crystal; symmetry; case; functional; result
Zr4NbNi5Sn5; R3m; Cd substituting for Sn (site 5 of 5), 1 in 15; PBEsol; density of states within about 0.4 eV of the Fermi energy 0.274 states/eV per atom
MgCo2Sn; No. 123; point defect Ga(Sn), substitution level 1/8; PBEsol+SOC; "density of states within about 0.4 eV of the Fermi energy 0.721 states/eV per atom; net μ_spin per cell 1.431 μ_B; max. atomic spin moment ms 0.114 μ_B; magnitude of the largest atomic orbital magnetic moment 0.002 μ_B"